Simulation summary

[HSE06 on r2SCAN+rVV10 geometries] Y substituting for Hf paired with an O vacancy at the 180° domain wall on (100) in polar orthorhombic (Pca2₁) HfO₂, with the tetragonal pattern reversed and the polar layers in register, charge +1, defect at (0, 0, 0) and (0.25, -0.25, -0.25) of the non-polar parent's cell, 3-fold O site, one defect per 51 Å² of wall, wall moving with oxygen crossing the cation plane (remark: not checked against measurements; the defect changes its form as the wall passes; a layer can be half reversed, so the wall's places are only nominal; the wall slides freely from some places; uncorrected for its images' field, which can attract the wall): highest overall climb for the wall to pass the defect (easier direction) = 1.214 eV, highest overall climb for the wall to pass the defect (harder direction) = 1.379 eV
[HSE06] zircon-type HfSiO₄, point defect v_O, most stable configuration of each charge state (remark: not checked against measurements): transition level above the valence band top at a hydrostatic volume change of -1.5% (+2/0) = 3.301 eV, transition level above the valence band top at a hydrostatic volume change of +1.5% (+2/0) = 3.422 eV, transition level above the valence band top at -2% biaxial strain in the (001) plane (+2/0) = 3.263 eV, transition level above the valence band top at +2% biaxial strain in the (001) plane (+2/0) = 3.439 eV, transition level above the valence band top at -1% strain under uniaxial stress along [100] in the most favourable orientation (+2/0) = 3.379 eV, transition level above the valence band top at +1% strain under uniaxial stress along [100] in the most favourable orientation (+2/0) = 3.429 eV
[B2GP-PLYP-D3(BJ)//ωB97X-D3(BJ)] dissociative ionization of gaseous CHF₂Br into CHFBr + F⁺ + 2 e⁻ by electron impact (remark: this method's mean absolute error is over its lab check's limit): thermochemical threshold energy at 0 K = 22.30 eV
[HSE06 on r2SCAN geometries] In-Ga-Zn oxide (amorphous, 1:1:4 metal atomic ratio), Zn atom (bonded to 4 O and 1 H; to 5 O without the defect; 1.86 Å from the defect) at an O vacancy holding one H (charge +1; as H on metal; the missing O was bonded to 1 In and 3 Zn; nearest metals Zn at 1.9 Å, Zn at 1.9 Å, Zn at 1.9 Å, In at 2.4 Å and Zn at 3.4 Å) (remark: such values missed their lab check; a learned potential made the glass): quadrupole coupling C_Q of ⁶⁷Zn = 10.6 MHz
[r2SCAN-D4//ωB97X-D3(BJ)] gas-phase ion-pair dissociation e⁻ + GaFI → GaI⁺ + F⁻ + e⁻ (remark: not checked against measurements): thermochemical threshold energy at 0 K = 9.23 eV
[RPBE//r2SCAN+rVV10] pristine TiN(100), reaction C5H13O2Si* + H2 → C5H14O2Si + H* at a full inhibitor layer of trimethoxy(propyl)silane (bound by Si(nPr)(OMe)3 → SiC5H13O2* + CH3O*; 1.7 per nm²), 1.78 nm² surface unit cell (remark: r2SCAN+rVV10 missed its lab check on layers' densities and losses; a higher saddle may lie on the way): transition-state energy (relative to the separated reactants) = 1.15 eV
[r2SCAN] amorphous In-Ga-Zn oxide (In:Ga:Zn = 2:1:1), Zn atom (bonded to 4 O; 3.64 Å from the defect) at an O vacancy (charge +2; the missing O was bonded to 3 In and 1 Zn; nearest metals Zn at 2.1 Å, In at 2.2 Å, In at 2.8 Å, In at 2.9 Å and Ga at 3.1 Å) (remark: not checked against measurements; a learned potential made the glass; includes a lasting rearrangement of the glass; without the cell's charged background, about 0.2 eV higher per unit of positive charge; with the core hole its sign may differ): initial-state Zn 1s binding-energy shift (relative to its element's mean in the defect-free film) = -0.06 eV, initial-state Zn 1s binding-energy shift (relative to the same atom without the defect) = -0.07 eV
[r2SCAN] Ir in Fm3̄m, under hydrostatic tension: distance between the Ir-Ir neighbours that the load stretches most (at 0% mean linear strain) = 2.718 Å, distance between the Ir-Ir neighbours that the load stretches most (at 0.8% mean linear strain) = 2.739 Å, distance between the Ir-Ir neighbours that the load stretches most (at 2% mean linear strain) = 2.772 Å, distance between the Ir-Ir neighbours that the load stretches most (at 4% mean linear strain) = 2.826 Å, distance between the Ir-Ir neighbours that the load stretches most (at 6% mean linear strain) = 2.881 Å
[PBE0-D3(BJ)/SMD//B3LYP-D4] the aqueous cleavage of the Ge-Ge bond of GeH(OH)2-GeH3 (a cluster model of germanium) by HF2⁻, 3 further explicit waters, etchant at 1 mol/L, associative path (remark: this method missed its lab check; the change with temperature is unreliable; ωB97M-V's barriers for Ge and SiGe are far above those from measured etch rates): log10 of the Eyring rate per bond in s⁻¹ (80 °C, 1 mol/L of etchant) = -6.7
[r2SCAN with an RPA correction] BeO in P6₃mc, I2-type BSF on (0001) (remark: the same calculation in r2SCAN missed its lab check): fault energy = 78.7 mJ/m²
[PBEsol ΔSCF on HSE06 geometries] 4H-SiC(112̄0)/SiO₂ interface structure, Si atom (bonded to 3 O at 1.63 to 1.64 Å and 1 Si at 2.46 Å; 1.4 Å from the defect's centre; 3.8 Å into the amorphous SiO2 from the interface) at an O vacancy (charge 0; 4.0 Å into the amorphous SiO2 from the interface) in a stack (remark: atoms' shifts narrowly missed their lab check; one small model of the interface; the frozen core made Si's shifts 12% too large in test molecules): core-level Si 2p binding-energy shift (relative to the same atom without the defect) = -0.55 eV, initial-state part of the Si 2p shift (relative to the same atom without the defect) = -0.08 eV, final-state (screening) part of the Si 2p shift (relative to the same atom without the defect) = -0.47 eV
[r2SCAN+rVV10] Si0.5Ge0.5(100)-(2×1), with one H on each dimer atom, etch step F2(g) → 2 F (together on the site's own Si), with the surface's Ge-Si and Si-H parted (the first reaction of F2 near the Si-Ge dimer bond of (*Ge)2(*GeH)SiH), at a site where one Ge atom starts bonded to H at 1.54, Si at 2.40, Si at 2.41, Si at 2.44 Å, 1.22 nm² cell (remark: this method missed its lab check on barriers; another bond may react more easily; no saddle was found; one random arrangement of the alloy): activation barrier (from the start of the path) = 0.00 eV
[PBEsol] Sn2 cluster on Cu(111), minimum-energy configuration found, non-reacted with the surface (remark: the same calculation in r2SCAN+rVV10 missed its lab check): binding energy per atom against isolated adatoms (positive if bound) = 0.19 eV, energy to detach one atom as an isolated adatom = 0.37 eV
[RPBE//rev-vdW-DF2] the reaction NH2* + O* → NH* + OH* on Si-terminated tetragonal MoSi2(112) (remark: a much lower path may exist): activation barrier from the separately adsorbed reactants = 1.12 eV
[LAK on r2SCAN geometries] amorphous form of In₂O₃, In atom (bonded to 6 O at 2.05 to 2.25 Å), non-defective cell, melt-quench realization 4 (remark: such values missed their lab check, which had only other elements; a learned potential made the glass; the sign means little, as η is near 1): quadrupole coupling C_Q of ¹¹⁵In = 166 MHz
[ωB97M-V without VV10//ωB97X-D3(BJ)] gaseous Te(CF3), name: (trifluoromethyl)tellurium (remark: not checked against measurements): mean static electronic polarizability = 8.13 Å³